Co2 Fe1 Ga4 (I4/mmm, no. 139), point defect v_Co^×, 28-atom cell, from the pure elements
functional: DFT-PBEsol
formation energy: 0.14 eV

ilmenite-type NaMnCl3
functional: DFT-PBEsol
lattice constant a: 6.523 Å
lattice constant c: 18.50 Å
density: 2.694 g/cm³
mean distance to the nearest neighbour: 2.534 Å
mean distance from Na to its 6 nearest neighbours: 2.801 Å
lab value: a = 6.591, c = 18.627 Å (ilmenite type, single crystal, single-crystal X-ray diffraction), density 2.62 g/cm³ (ilmenite type, 293 K, immersion in toluene)

dehydroxylated pyrophyllite (Al2Si4O11), sheet, 2 layers
functional: TASK
ionization energy: 7.27 eV

Au1 Zn1 Zr2 (P4/mmm, no. 123), point defect v_Zn^×, 32-atom cell
functional: DFT-r2SCAN
mean outward shift of the defect site's first shell of neighbours: -0.017 Å
largest shift of a host atom: 0.123 Å